First-principles data

## Rh8Ag7LiS16 in Cm
r²SCANh results
computed band gap with spin-orbit coupling: 1.55 eV
density: 5.66 g/cm³
energy above competing phases: 20 meV/atom

## ScAg8La7O16 in P-1
r²SCANh results
computed band gap with spin-orbit coupling: 3.85 eV
density: 5.96 g/cm³
energy above competing phases: 27 meV/atom

## Zr12Ca7RaO32 in Cm
hybrid DFT (HSE06) results
computed band gap with spin-orbit coupling: 5.31 eV

## Ca26Pb(O2)27 in I4/mmm
hybrid DFT (HSE06) results
computed band gap with spin-orbit coupling: 4.46 eV

## Al8C32AsN15H32Br24 in P1
hybrid DFT (HSE06) results
computed band gap with spin-orbit coupling: 3.18 eV

## GaAl7C32N16H32Br24 in C2
hybrid DFT (HSE06) results
computed band gap with spin-orbit coupling: 3.61 eV

## YGa15As12P4 in R3m
r²SCANh results
computed band gap with spin-orbit coupling: 1.66 eV
density: 4.95 g/cm³
energy above competing phases: 78 meV/atom

## In7Sc24YS48 in R3
r²SCANh results
computed band gap with spin-orbit coupling: 2.36 eV
density: 3.39 g/cm³
energy above competing phases: 46 meV/atom

## V7In24PO56 in Fmm2
hybrid DFT (HSE06) results
computed band gap with spin-orbit coupling: 2.80 eV

## Mg15PbSn16As16P16 in C2
HSEsol results
computed band gap with spin-orbit coupling: 0.87 eV
density: 4.16 g/cm³
energy above competing phases: 31 meV/atom

## CdCa7Ge16O40 in P1
hybrid DFT (HSE06) results
computed band gap with spin-orbit coupling: 4.46 eV
density: 4.99 g/cm³
energy above competing phases: 7 meV/atom

## Al8AgLi7Rb16H48 in C2/m
r²SCANh results
computed band gap with spin-orbit coupling: 3.13 eV
density: 2.52 g/cm³
energy above competing phases: 15 meV/atom

## Ga15Ag16YTe8S24 in P1
r²SCANh results
computed band gap with spin-orbit coupling: 1.95 eV
density: 5.07 g/cm³
energy above competing phases: 46 meV/atom

## Lu8Y7GaO16(O2)8 in Cm
hybrid DFT (HSE06) results
computed band gap with spin-orbit coupling: 5.32 eV

## In15Cd8CuBr32 in Cm
HSEsol results
computed band gap with spin-orbit coupling: 2.42 eV
density: 4.83 g/cm³
energy above competing phases: 26 meV/atom

## Sn15TiMg16O48 in R3
r²SCANh results
computed band gap with spin-orbit coupling: 4.58 eV
density: 5.57 g/cm³
energy above competing phases: 15 meV/atom

## SnGa8Zn12Cd3Ag8S32 in P1
r²SCANh results
computed band gap with spin-orbit coupling: 2.05 eV
density: 4.48 g/cm³
energy above competing phases: 26 meV/atom

## Sr24GaSb8O24B7 in P-6m2
r²SCANh results
computed band gap with spin-orbit coupling: 2.75 eV
density: 4.37 g/cm³
energy above competing phases: 23 meV/atom

## Cu15AgSr8O16 in C2/m
hybrid DFT (HSE06) results
computed band gap with spin-orbit coupling: 3.13 eV
density: 5.61 g/cm³
energy above competing phases: 19 meV/atom

## BeCd11Mg4Te16 in I-42m
HSEsol results
computed band gap with spin-orbit coupling: 1.71 eV
density: 5.33 g/cm³
energy above competing phases: 11 meV/atom

## Nb8Ti8LuLa7Ba12O60 in P3m1
hybrid DFT (HSE06) results
computed band gap with spin-orbit coupling: 4.05 eV

## Zn7PbCa8O16 in Cm
r²SCANh results
computed band gap with spin-orbit coupling: 2.57 eV
density: 5.18 g/cm³
energy above competing phases: 102 meV/atom

## Cd16Hg8Mg8Se31S in Cm
HSEsol results
computed band gap with spin-orbit coupling: 1.41 eV
density: 5.74 g/cm³
energy above competing phases: 18 meV/atom

## Al32C16OSe8S7 in I-4
r²SCANh results
computed band gap with spin-orbit coupling: 2.32 eV
density: 3.23 g/cm³
energy above competing phases: 40 meV/atom

## Nb31TaMg16O96 in P1
hybrid DFT (HSE06) results
computed band gap with spin-orbit coupling: 5.20 eV

## Zn32O16TeSe15 in I-4
r²SCANh results
computed band gap with spin-orbit coupling: 1.61 eV
density: 5.76 g/cm³
energy above competing phases: 115 meV/atom

## Sn4MgSr23O32 in Cmmm
r²SCANh results
computed band gap with spin-orbit coupling: 3.75 eV
density: 4.93 g/cm³
energy above competing phases: 57 meV/atom

## In7Ag16YB8S32 in I-4
hybrid DFT (HSE06) results
computed band gap with spin-orbit coupling: 2.19 eV
density: 4.73 g/cm³
energy above competing phases: 46 meV/atom

## Cs4Sc3GaP8S28 in C2
HSEsol results
computed band gap with spin-orbit coupling: 3.22 eV
density: 2.72 g/cm³
energy above competing phases: 4 meV/atom

## ZnCd8Be7Si16As32 in I-4
r²SCANh results
computed band gap with spin-orbit coupling: 1.82 eV
density: 4.69 g/cm³
energy above competing phases: 41 meV/atom

## BaSr8Hg7S16 in P-1
HSEsol results
computed band gap with spin-orbit coupling: 2.76 eV
density: 5.34 g/cm³
energy above competing phases: 87 meV/atom

## sodium gallate in Pna2_1, temperature: 300, carriers: electrons, doping: 19
r²SCAN's bands with HSE06's correction to the gap (with spin-orbit coupling) results
computed band gap with spin-orbit coupling: 4.65 eV